[hybrid DFT (HSE06)] Ti2WCo3Ge3 (space group Amm2, no. 38): total magnetic moment per atom = 0.3 μB/atom
[EV93] ZnPb3Se4 (space group Pm-3m, no. 221): density of states within about 0.4 eV of the Fermi energy = 0.191 states/eV per atom
[hybrid DFT (HSE06)] Hg4SiSe6 (space group Cc, no. 9), Vac_{Si}^0, 44-atom cell: mean radial displacement of the defect's first coordination shell (positive outward) = -0.367 Å, maximum host-atom displacement = 1.294 Å
[DFT (PBEsol)] BaCe2ZnS5 (space group I4/mcm, no. 140), P_{S} (4-fold site), 1 in 20: a-axis lattice constant = 7.715 Å, c-axis lattice parameter = 13.50 Å, average distance from the dopant site to its 4 nearest neighbors = 2.860 Å, volume change per atom = -0.080 %
[DFT (r2SCAN)] Sc2RuZn4 (space group P4/nmm), (100) surface, 10.0 Å film: surface energy = 1.6 J/m2
[SOGGA] IrRhZn4Si2 (space group P-6m2): density of states within about 0.2 eV of the Fermi energy = 0.180 states/eV per atom
[LAK] Zn4Hf3SnO12 (space group P-1, no. 2): average electron effective mass = 0.33 m_0
[hybrid DFT (HSE06)] silver(I) disulfate (Ag2S2O7) (space group P-1, no. 2), Au_{Ag} (5-fold site), 1 in 8: computed largest energy gap near the Fermi level = 3.793 eV, computed HOMO-LUMO gap = 3.793 eV
[vdW-DF-cx] LiAgAl2Sn2Se8 (space group Imm2, no. 44) (remark: doubtful: it includes the strain energy of another functional's geometry): mixing energy relative to AgAlSnSe4 and LiAlSnSe4 in the Imma structure = -0.740 meV per atom
[hybrid DFT (HSE06)] K3Cl2I (space group P-3m1, no. 164), (11-20)-oriented surface, 4.6 Å film: computed lowest direct bandgap = 4.795 eV
[hybrid DFT (HSE06)] In2GaP3 (space group Cm, no. 8), Vac_{P}^0 (site 1 of 6), 36-atom cell: computed largest energy gap near the Fermi level = 0.737 eV, computed HOMO-LUMO gap = 0.000 eV
[DFT (PBEsol)] Cr3Fe3GeAs2 (space group P-62m, no. 189): a-axis lattice constant = 5.894 Å, c-axis lattice parameter = 3.674 Å, density = 8.202 g/cm³, mean distance to the closest neighbouring atom = 2.346 Å, shortest nearest-neighbor distance = 2.266 Å
[rVV10] ZrTa2MoS8 (space group Pmm2, no. 25), Vac_{Ta}^0 (site 2 of 2), 24-atom cell, from the pure elements (remark: doubtful: the cell, or its vacuum, may be too small for this result): formation energy = 5.6 eV
[DFT (r2SCAN)] Ta4IrC2 (space group Cmcm, no. 63), Ta_{Ir}^0, 42-atom cell, from the pure elements: formation energy = 2.3 eV
[r2SCAN+rVV10] In6Ga2PtO8 (space group Fm-3m), Co substituting for In, 1 in 12 (remark: doubtful: it includes the strain energy of another functional's geometry): substitutional energy = 2.3 eV
[revTPSS] Nb3CN2 (space group Cmc21), neutral N-on-C antisite, 24-atom cell: density of states within about 0.4 eV of the Fermi energy = 0.324 states/eV per atom
[DFT (PBEsol)] CaCu2Pd2Zn2 (space group Imm2, no. 44): density of states within about 0.4 eV of the Fermi energy = 0.292 states/eV per atom, mixing energy relative to CaCu4Zn2 and CaPd4Zn2 in the I4/mmm structure = -50.88 meV per atom
[r2SCAN+D3(BJ)-ATM] Mg2Zn5Te7 (space group Imm2, no. 44), Vac_{Te}^0 (site 2 of 4), 28-atom cell, from the pure elements: formation energy = 3.6 eV
[DFT (r2SCAN)] V2WMo2 (space group R-3m, no. 166), (10-11)-oriented surface, 10.8 Å film: surface energy = 3.4 J/m2
[RS-DDH] MgZn7O8 (space group Cm), neutral Zn vacancy (site 6 of 7), 32-atom cell (remark: doubtful: the moment doesn't fit the electron count, so bands are partly filled on this k-mesh): computed largest energy gap near the Fermi level = 1.522 eV, computed HOMO-LUMO gap = 0.000 eV, total spin magnetic moment of the cell = 1 μB, max. atomic spin moment m_s = 0.493 μB
[DFT (r2SCAN)] MnPtPd2 (space group P4/mmm, no. 123), Co_{Mn}, 1 in 8: a-axis lattice constant = 3.895 Å, c-axis lattice parameter = 3.898 Å, average distance from the dopant site to its 12 nearest neighbors = 2.733 Å, volume change per atom = -0.539 %
[vdW-DF2] CsLa2CuSe4 (space group Cmcm), neutral La interstitial, 32-atom cell: computed largest energy gap near the Fermi level = 0.822 eV, computed HOMO-LUMO gap = 0.000 eV
[GAM] WMoGeSi3 (space group Cmcm, no. 63): density of states within about 0.4 eV of the Fermi energy = 0.150 states/eV per atom
[DFT (r2SCAN)] Au2Ag3 (space group Fdd2, no. 43), (010)-oriented surface, 10.5 Å film (remark: doubtful: a label or description may not fit the structure that was computed): work function φ = 4.3 eV
[DFT (r2SCAN)] Ni2AuZn (space group Pmmn, no. 59), (100)-oriented surface, 6.4 Å film: work function φ = 5.0 eV
[MACE-MPA-0 (machine-learned potential)] TaNb3O8 (space group Immm, no. 71), (001)-oriented surface, 10.5 Å film: surface energy = 1.0 J/m2
[DFT (PBEsol)] SrAgIn (space group P31m, no. 157), Pd_{Ag} (next to 3 In and 6 Sr), 1 in 9: density of states within about 0.4 eV of the Fermi energy = 0.575 states/eV per atom
[hybrid DFT (HSE06)] Na2CdSiSe4 (space group I-4), (100) surface, 13.4 Å film: electron affinity χ = 3.3 eV
[DFT (r2SCAN)] PtCu8 (space group I4/mmm, no. 139), (001)-oriented surface, 3.6 Å film: surface energy = 1.8 J/m2
[DFT (r2SCAN)] V2HfTa2C5 (space group R3m, no. 160), Va_{Hf}^0, 40-atom cell: mean radial displacement of the defect's first coordination shell (positive outward) = 0.038 Å, maximum host-atom displacement = 0.184 Å
[PET-OMat-S (machine-learned potential)] Ba5AgZn4 (space group P4/mmm, no. 123), (110)-oriented surface, 11.3 Å film: surface energy = 0.3 J/m2
[hybrid DFT (HSE06)] monoclinic AlNbO4 (space group C2/m), Ni substituting for Al, 1 in 6: computed HOMO-LUMO gap = 2.799 eV, total spin magnetic moment of the cell = 1 μB, max. atomic spin moment m_s = 0.921 μB